r2SCAN+U+rVV10 predicts that monoclinic Fe12HgO13Cl12 (Pm) has a volumetric mass density of 3.04 g/cm3 and an energy above the convex hull of competing phases of 48 meV atom⁻¹.
r2SCAN+rVV10 gives CsHf2N3 (P-3m1) an enthalpy of formation of -1.56 eV/atom.